DFT results

When Ga on Si's site next to P on Ge's site in zinc-blende SiGe (F-43m) (an ordered alloy, charge 0, atom: Ga with 3 Ge at 2.42 to 2.43 Å and 1 P at 2.44 Å, part of the defect) is calculated with HSE06 ΔSCF on r2SCAN geometries (remark: such values missed their lab check, which had only other elements; one k-point can split like atoms by about 0.3 eV), the Ga 2p core-level binding energy shift relative to substitutional Ga on the Si site in charge state -1 is 0.67 eV.